Computed values

NdBr3 (Cmcm), at 600 K by r2SCAN+rVV10 → phononic part of the thermal conductivity 1.0 W/m·K, lattice thermal conductivity without isotope scattering 1.1 W/m·K, κ$_{lat}$ (grain size 100 nm) 0.91 W/m·K, lattice heat diffusivity 0.76 mm²/s, C$_{V}$/V 1.38 MJ/(m³ K), heat-capacity-weighted mean anharmonic linewidth relative to frequency (%) 5.1